With B2GP-PLYP-D3(BJ)//ωB97X-D3(BJ), we obtain for the gas-phase dissociative ionization e⁻ + Si(nPr)F2 → Si(nPr)F + F⁺ + 2 e⁻ (remark: not checked against measurements) a thermochemical threshold energy at 0 K of 22.58 eV.
With r2SCAN+rVV10, we obtain for the reaction Si-O + HF → Si-F + H-O of one molecule with one Si-O bond in amorphous SiO2 of ordinary density, built by bond switching (at one 1.62 Å bond picked as typical, with the attacked Si bonded to 4 O, and the leaving O to 2 Si at an angle of 157° to the bond) (remark: barely checked against measurements; the glass is a bond-switching model; probably about 0.2 eV too low, to judge by coupled cluster on molecules) a transition-state energy (relative to the free gas and the empty glass) of 1.19 eV and an activation barrier (from the molecule's lowest state beside the bond) of 1.58 eV.
Calculations on a freestanding (101)-oriented Hf$_{0.5}$Zr$_{0.5}$O$_{2}$ thin film 8 cation layers thick, cut from the ferroelectric orthorhombic Pca2_1 phase (polar axis: c, ordering: alternate Hf/Zr planes, surface substitution: O → 2 F, count on each face: 1 per 37 Å² cell) with LDA on r2SCAN+rVV10 geometries (remark: not checked against measurements) yield an energy of the crystal that it was cut from relative to the bulk monoclinic (P21/c) phase of 43.3 meV per cation.
Calculations on the basal edge dislocation with b = 1/3⟨11-20⟩ in Ru (space group P6$_{3}$/mmc) (Burgers vector b = 1/3⟨11-20⟩, dislocation line ∥ ⟨1-100⟩, glide plane (0001), periodic dipole array, core–core distance 23 Å) with PBEsol (remark: not checked against measurements) yield a lowest change in an atom's Voronoi volume from the bulk (at the core) of -5.0 %, a highest change in an atom's Voronoi volume from the bulk (at the core) of 11.8 % and a width holding 25% to 75% of the edge component's slip of 7.0 Å.
Calculations on RuO(OH) on Ru/Si-terminated RuSi(110) (CsCl prototype) with optB88-vdW//rev-vdW-DF2 (remark: the same calculation in rev-vdW-DF2 missed its lab check) yield a formation energy (against Ru(s), H2O(g) and H2(g)) of 0.98 eV.
With ωB97M(2)//PBE0-D3(BJ), we obtain for the gas-phase reaction Ge(OMe)4 → Ge(OMe)3 + OMe (remark: not checked against measurements) a bond dissociation enthalpy at 298 K of 384.3 kJ/mol.
Calculations on the (C$_\text{Si}$–Cr$_\text{i}$) defect complex in Si (charge 0, spin 2, about Cs symmetry, nucleus: Si with 4 Si at 2.35 to 2.38 Å, 5.02 Å from the atom with the most spin, mean of 2 alike) with HSE06 (remark: the isotropic part lacks core polarization) yield an isotropic ²⁹Si hyperfine coupling a of -5.35 MHz and an axial ²⁹Si hyperfine coupling b (A∥ = a + 2b) of -0.39 MHz.
Calculations on the rearranged bare (0001) surface of β-Si$_{3}$N$_{4}$ after chlorine replaces 1.3 nitrogen atoms per square nanometer in a ratio of 3 Cl to one N (surface area of 1.50 nm² per cell) with r2SCAN+rVV10 (remark: a rebuilt layer, which a real surface needn't reach; from a provisional projection) yield a mean Cl-Si ICOHP (added Cl bonded to 1 Si) of -8.01 eV and a mean Cl-Si bond order ICOBI (added Cl bonded to 1 Si) of 0.91.
Calculations on a W atom (in F5W; bonded to 5 F, and to 2 O of the surface) of the adsorbed product of the step O-H* + WF6 → O-WF5* + HF on hydroxyl-covered monoclinic HfO$_{2}$($\bar{1}$11) with OH densities of 2.3 nm⁻² (terminal) and 2.3 nm⁻² (bridging) (adsorbed at a surface density of 0.76 × 10¹⁴ per cm²) with r2SCAN on r2SCAN+rVV10 geometries (remark: the product may have lower forms) yield a Bader charge of W (ground state) of 3.17 e.
Calculations on β-Ga$_{2}$O$_{3}$:Si (C2/m) with [Si] = 1.6×10²¹ cm⁻³ (4.17% of the Ga sites) (periodic neutral impurity centers of C$_{1h}$ symmetry, 4 O in the first coordination shell, pristine r2SCAN lattice vectors, non-SOC calculation) with HSE06 on r2SCAN geometries (remark: this method missed its lab check) yield a calculated change in the band gap on doping (between the host-like band edges) of -0.167 eV.
Calculations on the reaction CH3C(CH3)N* + O* → CH3C(CH2)N* + OH* on Mo(110) with optB88-vdW//rev-vdW-DF2 (remark: not checked against measurements) yield a reaction energy (each species adsorbed separately) of 0.56 eV.
Calculations on the reaction Zr(PMe3)2* + 4 F* → ZrF4(PMe3)2(g) at the added Zr atom (originally bonded to 6 F) on β-phase ZrF$_{4}$(100) with a single added ZrF$_{4}$ unit (surface area of 1.54 nm² per cell) with rev-vdW-DF2//r2SCAN+rVV10 (remark: not checked against measurements; a state may be metastable) yield a desorption energy of the etch product of 2.31 eV.